Computed values

At the the study of doping limits (r2SCAN+rVV10, against HSE06's band edges) level, monoclinic GaTe in C2/m shows a n-type doping limit below the conduction-band bottom of 0.08 eV and a p-type doping limit above the valence-band top of -0.69 eV.

At the the study of doping limits (r2SCAN, against HSE06's band edges) level, La13Ir3O24 in No. 148 shows a n-type doping limit below the conduction-band bottom of 2.70 eV.

According to the study of doping limits (r2SCAN, against HSE06's band edges), Bi14O20(SO4) in No. 8 has a n-type doping limit below the conduction-band bottom of 1.15 eV and a p-type doping limit above the valence-band top of 1.39 eV.

According to the study of doping limits (r2SCAN+rVV10, against HSE06's band edges), ordered MoTe1.5Se0.5 in No. 156 has a n-type doping limit below the conduction-band bottom of -0.99 eV.

According to the study of doping limits (r2SCAN, against HSE06's band edges), Zn2In2O5 in No. 160 has a n-type doping limit below the conduction-band bottom of 0.07 eV.

At the the study of doping limits (r2SCAN, against HSE06's band edges) level, beta-TeO3 shows a n-type doping limit below the conduction-band bottom of -2.06 eV and a p-type doping limit above the valence-band top of 1.03 eV.

At the the study of doping limits (r2SCAN+rVV10, against HSE06's band edges) level, In4SbAsP2 in No. 5 shows a n-type doping limit below the conduction-band bottom of -0.89 eV and a p-type doping limit above the valence-band top of -0.44 eV.

According to the study of doping limits (r2SCAN, against HSE06's band edges), Ga27As25N2 in No. 1 has a n-type doping limit below the conduction-band bottom of -0.12 eV.

According to the study of doping limits (r2SCAN, against HSE06's band edges), In2SnO5 in No. 62 has a n-type doping limit below the conduction-band bottom of -1.07 eV and a p-type doping limit above the valence-band top of 2.17 eV.

At the the study of doping limits (r2SCAN, against HSE06's band edges) level, Zn3Al6SiP4Se8 in No. 121 shows a n-type doping limit below the conduction-band bottom of 0.67 eV, a p-type doping limit above the valence-band top of 0.98 eV and a lower doping limit of 0.67 eV.

According to the study of doping limits (r2SCAN, against HSE06's band edges), beta-CsBiS2 in No. 14 has a n-type doping limit below the conduction-band bottom of 0.43 eV.

At the the study of doping limits (r2SCAN, against HSE06's band edges) level, SrAu2TiO4 in No. 15 shows a n-type doping limit below the conduction-band bottom of 2.34 eV.

At the the study of doping limits (r2SCAN+rVV10, against HSE06's band edges) level, YAsTe in No. 62 shows a n-type doping limit below the conduction-band bottom of -0.40 eV, a p-type doping limit above the valence-band top of -0.60 eV and a lower doping limit of -0.60 eV.

At the the study of doping limits (r2SCAN+rVV10, against HSE06's band edges) level, Tl2CdTiTe4 in I-42m shows a n-type doping limit below the conduction-band bottom of 0.21 eV.

At the the study of doping limits (r2SCAN+rVV10, against HSE06's band edges) level, LaLuSe3 in No. 62 shows a n-type doping limit below the conduction-band bottom of -0.66 eV and a p-type doping limit above the valence-band top of -0.41 eV.

At the the study of doping limits (r2SCAN+rVV10, against HSE06's band edges) level, Ga2ZrSe4 in No. 194 shows a n-type doping limit below the conduction-band bottom of -1.48 eV and a p-type doping limit above the valence-band top of -0.58 eV.

According to the study of doping limits (r2SCAN, against HSE06's band edges), Ba5CuO(PO4)3 in No. 176 has a n-type doping limit below the conduction-band bottom of 3.25 eV.

According to the study of doping limits (r2SCAN, against HSE06's band edges), GaAl7N8 in Cm has a n-type doping limit below the conduction-band bottom of 0.12 eV and a p-type doping limit above the valence-band top of 0.27 eV.

At the the study of doping limits (r2SCAN, against HSE06's band edges) level, Sr2Ta2O7 in Cmcm shows a n-type doping limit below the conduction-band bottom of -0.16 eV and a p-type doping limit above the valence-band top of 1.61 eV.

At the the study of doping limits (r2SCAN, against HSE06's band edges) level, MgZn5O6 in No. 157 shows a n-type doping limit below the conduction-band bottom of -1.51 eV and a p-type doping limit above the valence-band top of 0.19 eV.

At the the study of doping limits (r2SCAN, against HSE06's band edges) level, MgCd2ZnO4 in No. 74 shows a n-type doping limit below the conduction-band bottom of -0.79 eV and a p-type doping limit above the valence-band top of 0.52 eV.

According to the study of doping limits (r2SCAN, against HSE06's band edges), NaLiIn2Te4 in No. 82 has a n-type doping limit below the conduction-band bottom of 0.47 eV.

According to the study of doping limits (r2SCAN+rVV10, against HSE06's band edges), Zn26SnTe27 in No. 8 has a n-type doping limit below the conduction-band bottom of 1.53 eV.

At the the study of doping limits (r2SCAN+rVV10, against HSE06's band edges) level, Li4CdGe2Te2Se5 in P1 shows a n-type doping limit below the conduction-band bottom of 0.96 eV, a p-type doping limit above the valence-band top of 0.93 eV and a lower doping limit of 0.93 eV.

At the the study of doping limits (r2SCAN, against HSE06's band edges) level, ordered Ge0.125Si0.875 in No. 166 shows a n-type doping limit below the conduction-band bottom of -1.44 eV.